{"formula": "CH3CHC(O)CCHC adsorbed on Mo(110)", "xc": "RPBE//rev-vdW-DF2", "remark": "the same calculation in rev-vdW-DF2 missed its lab check", "formation energy relative to CH4(g), H2O(g) and H2(g) [eV]": 6.78}
{"formula": "CH3CH2CH2C on the (0001) surface of cobalt", "xc": "r2SCAN+rVV10//rev-vdW-DF2", "remark": "the same calculation in rev-vdW-DF2 missed its lab check", "formation energy (reference species: CH4(g), H2(g)) [eV]": 3.09}
{"formula": "O interstitial in amorphous In-Ga-O (In:Ga = 1:5)", "case": "at a site where it rests at charge 0 as a peroxide ion, with O bonded to Ga at 1.95 Å, Ga at 1.98 Å, and O bonded to Ga at 1.92 Å, In at 2.58 Å, Fermi level at the conduction band minimum, against ½O2", "xc": "DD-PBE0", "remark": "a learned potential made the glass; not checked against measurements, and a related check on crystals missed; a single hole may be bound too weakly; one site in one model", "formation energy of the defect in the -1 charge state [eV]": -0.70}
{"formula": "N adatom on SiCl-precovered, Si-terminated CoSi2(111) (5.4 SiCl per nm²)", "case": "simulation cell of 1.12 nm² in the surface plane", "xc": "r2SCAN+rVV10//rev-vdW-DF2", "remark": "the same calculation in rev-vdW-DF2 missed its lab check on clean surfaces", "formation energy (reference species: NH3(g), H2(g)) [eV]": 2.00}
{"formula": "Ru(cyclo[C(CH2CH3)CCHCHCH])(EtCp) adsorbed on Ru(10-15)", "xc": "rev-vdW-DF2", "remark": "this method missed its lab check", "ΔE_f (vs. Ru(s), CH4(g), H2(g)) [eV]": 9.38}
{"formula": "Ti(cyclo[CCHCHCHCH])(CH3)2Cp adsorbed on N/Ti-terminated TiN(100)", "xc": "r2SCAN+rVV10//rev-vdW-DF2", "remark": "the same calculation in rev-vdW-DF2 missed its lab check", "ΔE_f (vs. Ti(s), CH4(g), H2(g)) [eV]": 11.60}
{"formula": "RhH(PF3)3 adsorbed on RhAl(110) exposing both Al and Rh atoms", "xc": "RPBE//rev-vdW-DF2", "remark": "the same calculation in rev-vdW-DF2 missed its lab check; some starts fell apart, so it may be short-lived", "E_form using solid Rh and HF, PH3 and H2 gases as references [eV]": -5.19}
{"formula": "Ti(CH3CH(CH3)O)(CH3C(CH3)O) adsorbed on Si/Ti-terminated Ti5Si3(0001)", "xc": "rev-vdW-DF2", "remark": "this method missed its lab check; the program warned about an electronic state", "E_form using solid Ti and CH4, H2O and H2 gases as references [eV]": -0.22}